At the AM05 level, Ga$_{2}$Rh$_{3}$Sr (P6/mmm) shows a volume of 17.3 A^3/atom.